Computed values

| formula | space group | theory | result |
|---|---|---|---|
| Rh₂VSn | I4/mmm | DFT (r2SCAN) | Rh c-axis RMS displacement at 298 K 0.085 Å; root-mean-square displacement of rhodium perpendicular to the c axis at 298 K 0.068 Å; V c-axis RMS displacement at 298 K 0.074 Å; root-mean-square displacement of vanadium perpendicular to the c axis at 298 K 0.070 Å; Sn c-axis RMS displacement at 298 K 0.070 Å; root-mean-square displacement of tin perpendicular to the c axis at 298 K 0.068 Å |
| Y₂Se₂S | Cmcm | DFT (r2SCAN) | √⟨u_a²⟩ of Y at 298 K 0.084 Å; u_rms(Y) along b at 298 K 0.090 Å; Y c-axis RMS displacement at 298 K 0.100 Å; √⟨u_a²⟩ of Se at 298 K 0.082 Å; u_rms(Se) along b at 298 K 0.090 Å; Se c-axis RMS displacement at 298 K 0.109 Å |
| K₂GeSe₃ | P1̄ | r2SCAN+rVV10 | √⟨u_a²⟩ of K at 298 K 0.186 Å; u_rms(K) along b at 298 K 0.180 Å; K c-axis RMS displacement at 298 K 0.167 Å; √⟨u_a²⟩ of Ge at 298 K 0.133 Å; u_rms(Ge) along b at 298 K 0.136 Å; Ge c-axis RMS displacement at 298 K 0.138 Å |
| SrMgAsF | P4/nmm | DFT (r2SCAN) | Sr c-axis RMS displacement at 298 K 0.104 Å; root-mean-square displacement of strontium perpendicular to the c axis at 298 K 0.099 Å; Mg c-axis RMS displacement at 298 K 0.110 Å; root-mean-square displacement of magnesium perpendicular to the c axis at 298 K 0.088 Å; As c-axis RMS displacement at 298 K 0.095 Å; root-mean-square displacement of arsenic perpendicular to the c axis at 298 K 0.089 Å |
| laurionite-type Sr(OH)I | - | DFT (r2SCAN) | √⟨u_a²⟩ of Sr at 298 K 0.132 Å; u_rms(Sr) along b at 298 K 0.114 Å; Sr c-axis RMS displacement at 298 K 0.154 Å; √⟨u_a²⟩ of O at 298 K 0.127 Å; u_rms(O) along b at 298 K 0.124 Å; O c-axis RMS displacement at 298 K 0.140 Å |
| KHoBeF₆ | P2₁/m | DFT (r2SCAN) | √⟨u_a²⟩ of K at 298 K 0.128 Å; u_rms(K) along b at 298 K 0.133 Å; K c-axis RMS displacement at 298 K 0.136 Å; √⟨u_a²⟩ of Ho at 298 K 0.080 Å; u_rms(Ho) along b at 298 K 0.071 Å; Ho c-axis RMS displacement at 298 K 0.076 Å |
| TiAt₂ | P3̄m1 | r2SCAN+rVV10 | Ti c-axis RMS displacement at 298 K 0.137 Å; root-mean-square displacement of titanium perpendicular to the c axis at 298 K 0.137 Å; At c-axis RMS displacement at 298 K 0.133 Å; root-mean-square displacement of astatine perpendicular to the c axis at 298 K 0.131 Å |
| KLaS2 | R-3m | r2SCAN+rVV10 | K c-axis RMS displacement at 298 K 0.115 Å; root-mean-square displacement of potassium perpendicular to the c axis at 298 K 0.132 Å; La c-axis RMS displacement at 298 K 0.105 Å; root-mean-square displacement of lanthanum perpendicular to the c axis at 298 K 0.083 Å; S c-axis RMS displacement at 298 K 0.104 Å; root-mean-square displacement of sulfur perpendicular to the c axis at 298 K 0.098 Å |
| Sb₈Se₉S₃ | P1̄ | r2SCAN+rVV10 | √⟨u_a²⟩ of S at 298 K 0.117 Å; u_rms(S) along b at 298 K 0.131 Å; S c-axis RMS displacement at 298 K 0.130 Å |
| monoclinic KCrF₃ | - | r2SCAN+U | √⟨u_a²⟩ of F at 298 K 0.151 Å; u_rms(F) along b at 298 K 0.158 Å; F c-axis RMS displacement at 298 K 0.151 Å |
| Y₆SbO₁₂ | R3̄ | DFT (r2SCAN) | Y c-axis RMS displacement at 298 K 0.068 Å; root-mean-square displacement of yttrium perpendicular to the c axis at 298 K 0.075 Å; Sb c-axis RMS displacement at 298 K 0.056 Å; root-mean-square displacement of antimony perpendicular to the c axis at 298 K 0.057 Å; O c-axis RMS displacement at 298 K 0.080 Å; root-mean-square displacement of oxygen perpendicular to the c axis at 298 K 0.082 Å |
| Cs₂LiNd(BO₃)₂ | Pbcm | DFT (r2SCAN) | √⟨u_a²⟩ of O at 298 K 0.100 Å; u_rms(O) along b at 298 K 0.123 Å; O c-axis RMS displacement at 298 K 0.124 Å |
| Sr2Bi2Ti2OF2 | I4/mmm | DFT (r2SCAN) | O c-axis RMS displacement at 298 K 0.105 Å; root-mean-square displacement of oxygen perpendicular to the c axis at 298 K 0.074 Å; F c-axis RMS displacement at 298 K 0.114 Å; root-mean-square displacement of fluorine perpendicular to the c axis at 298 K 0.099 Å |
| KZnCrF6 | P-31c | r2SCAN+U | F c-axis RMS displacement at 298 K 0.148 Å; root-mean-square displacement of fluorine perpendicular to the c axis at 298 K 0.130 Å |
| CrTeSe₄ | P2/m | r2SCAN+rVV10 | √⟨u_a²⟩ of Cr at 298 K 0.110 Å; u_rms(Cr) along b at 298 K 0.081 Å; Cr c-axis RMS displacement at 298 K 0.080 Å; √⟨u_a²⟩ of Te at 298 K 0.126 Å; u_rms(Te) along b at 298 K 0.084 Å; Te c-axis RMS displacement at 298 K 0.089 Å |
| Ga7BN8 | Cm | DFT (r2SCAN) | √⟨u_a²⟩ of N at 298 K 0.060 Å; u_rms(N) along b at 298 K 0.061 Å; N c-axis RMS displacement at 298 K 0.060 Å |
| BiInTe | Pnma | r2SCAN+rVV10 | √⟨u_a²⟩ of Te at 298 K 0.122 Å; u_rms(Te) along b at 298 K 0.118 Å; Te c-axis RMS displacement at 298 K 0.137 Å |
| C₇H₇NO₆Zn | C2/c | r2SCAN+rVV10 | √⟨u_a²⟩ of N at 298 K 0.095 Å; u_rms(N) along b at 298 K 0.084 Å; N c-axis RMS displacement at 298 K 0.146 Å; √⟨u_a²⟩ of H at 298 K 0.173 Å; u_rms(H) along b at 298 K 0.146 Å; H c-axis RMS displacement at 298 K 0.209 Å |
| Y₅ScN₆ | C2/m | DFT (r2SCAN) | √⟨u_a²⟩ of Y at 298 K 0.058 Å; u_rms(Y) along b at 298 K 0.058 Å; Y c-axis RMS displacement at 298 K 0.058 Å; √⟨u_a²⟩ of Sc at 298 K 0.074 Å; u_rms(Sc) along b at 298 K 0.075 Å; Sc c-axis RMS displacement at 298 K 0.074 Å |
| LaTiSbO₆ | P312 | DFT (r2SCAN) | O c-axis RMS displacement at 298 K 0.090 Å; root-mean-square displacement of oxygen perpendicular to the c axis at 298 K 0.088 Å |
| Y₃WO₆(BO₃) | P6₃ | DFT (r2SCAN) | Y c-axis RMS displacement at 298 K 0.066 Å; root-mean-square displacement of yttrium perpendicular to the c axis at 298 K 0.069 Å; W c-axis RMS displacement at 298 K 0.056 Å; root-mean-square displacement of tungsten perpendicular to the c axis at 298 K 0.059 Å; B c-axis RMS displacement at 298 K 0.075 Å; root-mean-square displacement of boron perpendicular to the c axis at 298 K 0.071 Å |
| CsKNa₂Li₁₂Si₄O₁₆ | I4/m | DFT (r2SCAN) | Cs c-axis RMS displacement at 298 K 0.090 Å; root-mean-square displacement of cesium perpendicular to the c axis at 298 K 0.124 Å; K c-axis RMS displacement at 298 K 0.095 Å; root-mean-square displacement of potassium perpendicular to the c axis at 298 K 0.110 Å; Na c-axis RMS displacement at 298 K 0.114 Å; root-mean-square displacement of sodium perpendicular to the c axis at 298 K 0.115 Å |
| Ba3NiNb2O9 | P-3m1 | r2SCAN+U | O c-axis RMS displacement at 298 K 0.082 Å; root-mean-square displacement of oxygen perpendicular to the c axis at 298 K 0.082 Å |
| Nd₄Cu₂O₇ | C2/m | DFT (r2SCAN) | √⟨u_a²⟩ of O at 298 K 0.094 Å; u_rms(O) along b at 298 K 0.087 Å; O c-axis RMS displacement at 298 K 0.092 Å |